- Na2MgPt2O6 (C2/m, #12): r2SCAN Mg NQCC (absolute value) 6.60 MHz, highest Mg NQR frequency 1.85 MHz
- TiTaWIr (F-43m): r2SCAN Drude plasma energy ħΩ_p 3.17 eV, root-mean-square Fermi velocity 5.52 ×10⁵ m/s, λ × ρ0 28.9 ×10⁻¹⁶ Ω m²
- Y2Ir7 (R-3m, #166): r2SCAN average QTAIM charge of Y 1.83 e, average QTAIM charge of Ir -0.52 e
- KNbB2O6 (Pmn2_1, #31): r2SCAN Nb NQCC (absolute value) 13.1 MHz, highest Nb NQR frequency 2.06 MHz, electric field gradient Vzz at B 2.63 ×10²¹ V/m², (Vxx − Vyy)/Vzz at the B site 0.25, B NQCC (absolute value) 2.58 MHz, highest B NQR frequency 1.30 MHz
- dicopper selenide (C2/m, #12): r²SCAN+rVV10 electric field gradient Vzz at Se -6.84 ×10²¹ V/m², (Vxx − Vyy)/Vzz at the Se site 0.99
- Y3Mg2RhIr2Zn (Amm2, #38): r2SCAN incompressibility 101 GPa
- Ta4Ru5Ga (P4/mmm, #123): r2SCAN average QTAIM atomic volume of Ta 13.2 Å³, average QTAIM atomic volume of Ru 17.7 Å³, average QTAIM atomic volume of Ga 11.7 Å³
- Ba2ScO4 (I4/mmm): r2SCAN d(log moment)/d(log volume) 0.31, bulk modulus B 96.3 GPa
- MnPtSbO6 (C2/c, #15): HSE06 magnitude of the largest Mn magnetic moment within atomic spheres 3.45 μ_B
- RbH2SI (Pmma, #51): r²SCAN+rVV10 shifted to the HSE06 gap direct optical absorption onset E_onset at 1 μm⁻¹ 4.90 eV, calculated absorption onset energy minus bandgap 0.10 eV, direct optical absorption onset E_onset at 10 μm⁻¹ 5.61 eV, α at 589 nm (direct transitions only) 0.00 per μm, ideal solar cell efficiency for a 0.5 μm thick absorber with direct absorption only 0.0 %
- KLiRhF6 (P312): r2SCAN electron effective mass 16.00 m₀
- Cs2UI5Br (Cm, #8): r²SCAN+U average QTAIM atomic volume of Cs 43.4 Å³, average QTAIM atomic volume of U 21.4 Å³, average QTAIM atomic volume of I 54.5 Å³, average QTAIM atomic volume of Br 44.8 Å³